DFT results

With r²SCAN, we obtain for tetragonal Au₃Li in P4/mmm a mean density of states in a window of roughly ±0.2 eV centred on EF of 0.252 states/eV per atom, a direction-averaged Drude plasma frequency of 8.105 eV, an in-plane Drude plasma frequency of 8.897 eV, an ωp ∥ c of 6.226 eV, a mean ρ0 × λ over crystal directions of 9.843 10⁻¹⁶ Ω m² and an in-plane ρλ product of 8.462 10⁻¹⁶ Ω m².
With r²SCAN+SOC, we obtain for La2AgC in R-3m a mean density of states in a window of roughly ±0.2 eV centred on EF of 0.761 states/eV per atom and a mean Fermi velocity ⟨vF⟩ of 3.051 10⁵ m/s.
With HSE06, we obtain for trigonal AuCu₄In in P3m1 (remark: doubtful) a mean density of states in a window of roughly ±0.2 eV centred on EF of 0.233 states/eV per atom.
With TPSS, we obtain for rhombohedral CsIrS₂ in R3̄m (remark: doubtful) a mean density of states in a window of roughly ±0.2 eV centred on EF of 0.526 states/eV per atom.